| compound | system | method | remark | log10 of the net rate per site in s⁻¹, ignoring competing reactions (150 °C) | log10 of the net rate per site in s⁻¹, ignoring competing reactions (250 °C) | log10 of the net rate per site in s⁻¹, ignoring competing reactions (350 °C) |
|---|---|---|---|---|---|---|
| a-SiO2 slab with 4.1 surface OH per nm² | reaction O-H* + Mo(PhEt)2 → O-Mo(PhEt)(PhEt·H)* (Mo(PhEt)2 = bis(ethylbenzene)molybdenum) at a full inhibitor layer of bis(dimethylamino)dimethylsilane (bound by SiMe2(NMe2)2 + H* → SiC4H12N* + C2H7N; 2.1 per nm²), A = 1.45 nm², P = 10 Pa | transition-state theory on rev-vdW-DF2//r²SCAN+rVV10 | not checked against measurements; one patch of a glass that a learned potential made; the product can fall back, so it assumes a further step that takes 1 s; the slab has a lower form; with estimated vibrations | -27.5 | -25.2 | -23.7 |